Computed values

Crystal  Space group  Functional  Mean atomic volume [Å3/atom]
Zr3Pd4P4  Pm  DFT (r2SCAN)  17
RbVO2(SO4)  P212121  DFT (r2SCAN)  15
Al3 Cu1 Pr1  I4mm  DFT (r2SCAN)  19
Hf1 Np1 Se4  Imma  r²SCAN+rVV10  29
Co8 Mo1  I4/mmm  DFT (r2SCAN)  11
Fe1 La2 O6 Sn1  R-3  r²SCAN+U  13
As5 Ca2 Ni6  I4/mmm  DFT (r2SCAN)  16
La4Mg3Ni  P4/mmm  DFT (r2SCAN)  29
Be2 Cl8 K1 Pu1  R-3  r²SCAN+rVV10  24
Ag1 Ti5 Zn6  Immm  DFT (r2SCAN)  15
As2 Ca3 Rh2  Pbcm  DFT (r2SCAN)  21
CsRbNpBr6  P-31c  r²SCAN+U  44